Calculated properties

Compound & Symmetry & Method & Refractive index for 589 nm light polarised parallel to the a-axis & Refractive index along the b axis at 589 nm & Index of refraction along c at a wavelength of 589 nm \\
\hline
Cs5AsS4Br2 & Amm2 & r2SCAN+rVV10 shifted to the HSE06 gap & 1.84 & 1.82 & 1.82 \\